Calculated properties

- diantimony tritelluride [C2/m]: r2SCAN+D4 density 6.16 g/cm³, energy above competing phases 35 meV/atom; vs measured: Sb2Te3 (R-3m): density 6.29 g/cm³ (solid at its melting point)
- Li2EuGe [Pmmn]: r2SCAN volume 22.0 Å³/atom
- CaMnFeGe2 [Cmme]: r2SCAN largest atomic moment 3.73 μB, magnetisation 0.00 T, size of the spin polarisation at Fermi level 0.0 %, lead of parallel spins over the best other order -90.8 meV per magnetic atom
- NiFeO2F [P-1], start: HSE06: DFT (HSE06) band gap of the HSE06 run from which G0W0 starts 3.00 eV
- ScRuPtAl [F-43m]: r2SCAN bulk modulus 188 GPa
- NbB [P63/mmc]: r2SCAN density 7.25 g/cm³, energy above competing phases 200 meV/atom, cohesive energy 6.96 eV/atom, states at Fermi level 0.30 per eV per atom; vs measured: NbB (Cmcm): density 7.5 g/cm³ (theoretical (X-ray) density)
- TaNbC2 [Fd-3m]: r2SCAN density 11.06 g/cm³, energy above competing phases -5 meV/atom, cohesive energy 8.07 eV/atom, states at Fermi level 0.35 per eV per atom
- V2O(BO3) [Pnma]: r2SCAN net magnetic moment 0.00 μB/atom